DFT results

r2SCAN gives a Si dangling bond back-bonded to three Si atoms near the HfSiO$_4$/Si(001) interface (0.6 Å into the Si from interface 1, the upper (001) face of Si against HfSiO4, total charge 0, reaction: Si-H + H2O → Si-OH + H2) (remark: one path at one site in one model; not checked against measurements) an energy of the initial state relative to the neutral passivated site alone and H2O in the gas of -0.96 eV, an energy of the transition state relative to the neutral passivated site alone and H2O in the gas of 1.09 eV and an energy of the final state relative to the neutral passivated site alone and H2O in the gas of -0.33 eV.
HISS gives a Ge dangling bond back-bonded to three Ge atoms near the Al$_2$O$_3$/Ge(001) interface (0.7 Å into the Ge from interface 1, the upper (001) face of Ge against Al2O3, total charge 0, reaction: Ge-H + H2O → Ge-OH + H2) (remark: one path at one site in one model; an end point may not be fully relaxed; the path dips below its start; not checked against measurements) an energy of the initial state relative to the neutral passivated site alone and H2O in the gas of 0.47 eV.
HISS predicts that a Si dangling bond (backed by three C) near the interface of SiO2 on the polar faces of 4H-SiC (0.8 Å into the 4H-SiC from interface 1, the Si face, (0001), of 4H-SiC against SiO2, total charge 0, reaction: Si-F + H2O → Si-OH + HF) (remark: one path at one site in one model; the bonds that change differ from those named; not checked against measurements) has an energy of the initial state relative to the neutral passivated site alone and H2O in the gas of -0.18 eV, an energy of the transition state relative to the neutral passivated site alone and H2O in the gas of 2.65 eV and an energy of the final state relative to the neutral passivated site alone and H2O in the gas of 0.25 eV.
HISS predicts that an As dangling-bond centre with one As, one Ga and one In neighbour near the interface of Al$_2$O$_3$ and As-terminated In$_{0.5}$Ga$_{0.5}$As(001) (1.4 Å into the In0.5Ga0.5As from interface 2, the lower As-terminated (001) face of In0.5Ga0.5As against Al2O3, total charge 0, reaction: among the atoms of As-Cl + H2O, a step that breaks As-Cl, Al-O, Al-O and O-H and forms As-O, O-H, O-Al, Al-Cl and Al-O) (remark: one path at one site in one model; an end point may not be fully relaxed; the path dips below its start; not checked against measurements) has an energy of the initial state relative to the neutral passivated site alone and H2O in the gas of -0.55 eV.